Simulation summary

## BaTiO3 in Amm2
r²SCAN results
energy relative to the Pm-3m structure: -8.41 meV/atom

## Ta3Nb4VC4 in #156
MACE-MPA-0 (machine-learned potential) results
lowest optical phonon at the zone centre (negative if imaginary): 40.43 cm⁻¹

## Sn2SSe in Amm2
rev-vdW-DF2 results
energy of formation: -0.52 eV/atom

## zinc-blende HfC in F-43m
WC results
volume: 15.6 Å³/atom